DFT results

Formula; Case; Theory; Remark; Result
layer-ordered wurtzite GaN with Sc on 41.7% of cation sites, all in every second (0001) cation layer; σ = 0, Ga28Sc20N48 cell, uniform +P → layered hexagonal → −P switching; PBEsol; not checked against measurements; "barrier height for polarization switching 137.4 meV per formula unit; energy of the polarization-reversed state with respect to the starting state, for a fixed dopant arrangement 0.2 meV per formula unit"
polar o-ZrO2 with 3.12% of the cations replaced by Ba and 1.56% of the O sites left vacant as compensation; fully relaxed, one Zr31BaO63 SQS, uniform shift-across (SA) switching path through Pbcm, O passing through the cation planes; r2SCAN+rVV10; not checked against measurements; "barrier height for polarization switching 125.4 meV per formula unit; energy of the polarization-reversed state with respect to the starting state, for a fixed dopant arrangement -0.1 meV per formula unit; half the switched polarization along c 63.4 μC/cm2"
wurtzite GaN with Sc on 16.7% of the cation sites; (0001) film at +1% biaxial strain, one quasi-random Ga40Sc8N48 cell, lowest unconstrained path found for polarization reversal in 48 formula units; r2SCAN+rVV10; not checked against measurements; barrier height for polarization switching 99.1 meV per formula unit
HfO2 (polar orthorhombic, No. 29) doped with La and W on 6.25% and 3.12% of the cation sites respectively; unstressed, one Hf29La2WO64 SQS, +P to −P along the lowest unconstrained path located, 32 f.u. switched; HSE06 on r2SCAN+rVV10 geometries; not checked against measurements; barrier height for polarization switching 31.7 meV per formula unit
polar o-ZrO2 with 6.25% of the cations replaced by Gd and 1.56% of the O sites left vacant as compensation; (001)-oriented film at -2% biaxial strain, single Zr30Gd2O63 special quasirandom structure, lowest unconstrained polarization-switching path found for 32 formula units; r2SCAN+rVV10; not checked against measurements; barrier height for polarization switching 20.1 meV per formula unit
Gd-substituted wurtzite AlN (33.3% cation-site substitution); (0001) layer under equibiaxial strain of -3%, one Al32Gd16N48 special quasi-random cell, domain-wall-free polarity inversion through the h-BN-like layered structure; r2SCAN+rVV10; not checked against measurements; "barrier height for polarization switching 471.7 meV per formula unit; energy of the polarization-reversed state with respect to the starting state, for a fixed dopant arrangement 7.4 meV per formula unit"
wurtzite ZnO with Cd on 16.7% of the cation sites; stress-free, one quasi-random Zn40Cd8O48 cell, uniform polarization reversal through the layered hexagonal structure; LDA; not checked against measurements; "barrier height for polarization switching 117.6 meV per formula unit; energy of the polarization-reversed state with respect to the starting state, for a fixed dopant arrangement 0.4 meV per formula unit; half the switched polarization along c 84.3 μC/cm2"
polar o-ZrO2 with 3.12% of the cations replaced by Sr and 1.56% of the O sites left vacant as compensation; (111)-oriented film at +2% biaxial strain, single Zr31SrO63 special quasirandom structure, lowest unconstrained polarization-switching path found for 32 formula units; LDA; not checked against measurements; barrier height for polarization switching 23.8 meV per formula unit
HfO2 (polar orthorhombic, Pca2_1) with Ce on 6.25% of cation sites, dopants filling adjacent cation planes in turn, the planes perpendicular to the orthorhombic c axis of the polar phase; stress-free conditions, Hf30Ce2O64 computational cell, concerted polarization reversal of the whole cell via the tetragonal state; r2SCAN+rVV10; not checked against measurements; "barrier height for polarization switching 68.4 meV per formula unit; energy of the polarization-reversed state with respect to the starting state, for a fixed dopant arrangement 0.0 meV per formula unit; half the switched polarization along c 51.7 μC/cm2"
polar o-Hf0.5Zr0.5O2 with 6.25% of the cations replaced by Gd and 1.56% of the O sites left vacant as compensation; (001) layer under equibiaxial strain of -3%, one Hf15Zr15Gd2O63 special quasi-random cell, domain-wall-free switching through Pbcm with oxygen displaced across the cation layers; LDA; not checked against measurements; "barrier height for polarization switching 108.8 meV per formula unit; energy of the polarization-reversed state with respect to the starting state, for a fixed dopant arrangement 2.0 meV per formula unit; half the switched polarization along c 66.5 μC/cm2"
wurtzite GaN with Sc on 50% of the cation sites; (0001) film at -3% biaxial strain, one quasi-random Ga24Sc24N48 cell, uniform polarization reversal through the layered hexagonal structure; r2SCAN+rVV10; not checked against measurements; "barrier height for polarization switching 365.6 meV per formula unit; energy of the polarization-reversed state with respect to the starting state, for a fixed dopant arrangement 0.9 meV per formula unit"
Gd-substituted wurtzite GaN (8.33% cation-site substitution); (0001)-oriented film at -2% biaxial strain, single Ga44Gd4N48 special quasirandom structure, lowest unconstrained polarization-switching path found for 48 formula units; PBEsol; not checked against measurements; barrier height for polarization switching 99.8 meV per formula unit